Simulation summary

4-atom Sn cluster on α-cristobalite SiO2(101) with 4.9 F per 100 Å², lowest-energy geometry found, no chemical reaction with the support by HSE06+D3(BJ)//r2SCAN+rVV10 (remark: the same calculation in r2SCAN+rVV10 missed its lab check; the flat form isn't level) → binding energy per atom relative to isolated adatoms (positive = bound) 2.05 eV, mean adsorption energy per atom relative to free atoms (positive = exothermic) 2.41 eV, energy cost of dividing into two surface-bound clusters with 2 and 2 atoms 3.77 eV